GGA-PBEsol predicts that tetragonal GaZn$_2$Hf$_2$ [No. 127] has a lowest optical phonon at the zone centre (negative if imaginary) of 56.92 cm⁻¹.

SevenNet-0 (machine-learned potential) gives the (110) surface of RbScO2 [I-42d] (8.4 Å film) a surface energy of 0.89 J/m².

HSE06+D3 gives a two-dimensional crystal of monoclinic ordered Hf$_{0.75}$Ti$_{0.25}$SSe [No. 8] (1 ML) a mean distance to the nearest neighbour of 2.528 Å, a height between the outermost atoms of 3.192 Å, a lattice constant a of 3.633 Å and a lattice constant b of 12.55 Å.

r²SCAN predicts that Co2Ni3 [I4/mmm] has a volume of 10.6 Å³ per atom.